First-principles data

Compound & Space group & Method & Result & observed \\
\hline
TaRhNiO$_6$ & P4$_2$nm, no. 102 & r2SCAN+U and HSE06 & electronic part of the relative permittivity (ε$_{el}$) 10.6; phonon contribution to the static permittivity 35.9; n 3.26; birefringence magnitude 0.079; normal-incidence reflectance below the band gap 0.282; electronic polarizability α$_e$ 17.7 Å³ per formula unit & - \\
silicon(IV) oxide (SiO$_2$) & C222$_1$, no. 20 & r2SCAN meta-GGA & electronic part of the relative permittivity (ε$_{el}$) 2.15; phonon contribution to the static permittivity 1.70; n 1.47; birefringence magnitude 0.002; normal-incidence reflectance below the band gap 0.036; electronic polarizability α$_e$ 2.96 Å³ per formula unit & size of the birefringence = 0.003 (α-tridymite, at 589 nm); SiO2 (phase not stated): electronic permittivity = 2.3 (from n squared); SiO2 (quartz, P3121): refractive index = 1.55 (visible range) \\
TiMnLa$_2$O$_6$ & P2$_1$/c, no. 14 & HSE06 hybrid DFT & electronic part of the relative permittivity (ε$_{el}$) 4.81; n 2.19; birefringence magnitude 0.029; normal-incidence reflectance below the band gap 0.140; electronic polarizability α$_e$ 17.1 Å³ per formula unit & - \\
Sc$_4$Au$_3$LaO$_{12}$ & Im-3, no. 204 & r2SCAN meta-GGA & electronic part of the relative permittivity (ε$_{el}$) 5.68; phonon contribution to the static permittivity 13.1; n 2.38; birefringence magnitude 0.000; normal-incidence reflectance below the band gap 0.167; electronic polarizability α$_e$ 35.1 Å³ per formula unit & - \\